Computed values

Sr3Pd4Si4 (space group Immm) | DFT (r2SCAN) | interband ε2 (3 eV): 6.1 | interband ε2 (5 eV): 5.6
orthorhombic Nb4Ir5Ga (space group Pmmm) | DFT (r2SCAN) | calculated band gap: 0.00 eV